BS4Tl3 (space group C2, monoclinic) by hybrid DFT (HSE06) -> calculated minimum direct band gap 2.28 eV, calculated Eg^SOC 1.78 eV, calculated direct gap Eg,dir with spin-orbit coupling included 1.97 eV
TeSe2 (space group P21) by GW (G0W0 from r2SCAN) -> calculated minimum direct band gap 1.69 eV, quasiparticle residue at the top of the valence band 0.75, CBM quasiparticle weight Z 0.76, calculated Eg^SOC 1.32 eV, calculated direct gap Eg,dir with spin-orbit coupling included 1.60 eV
CrS6F2 (space group C2/m) by hybrid DFT (HSE06) -> calculated minimum direct band gap 2.16 eV
SrCd2As2 (space group P-3m1) by hybrid DFT (HSE06) -> calculated minimum direct band gap 0.93 eV, calculated Eg^SOC 0.83 eV
RTA (rubidium titanyl arsenate) by hybrid DFT (HSE06) -> calculated minimum direct band gap 4.84 eV, calculated Eg^SOC 4.84 eV
MoNiO9P2 (space group Pnma, orthorhombic) by hybrid DFT (HSE06) -> calculated minimum direct band gap 2.42 eV
RbSc5Te8 (space group C2/m, monoclinic) by hybrid DFT (HSE06) -> calculated minimum direct band gap 1.17 eV, calculated Eg^SOC 0.70 eV, calculated direct gap Eg,dir with spin-orbit coupling included 0.90 eV
NaBeTiTe3 (space group P21/m) by hybrid DFT (HSE06) -> calculated minimum direct band gap 0.59 eV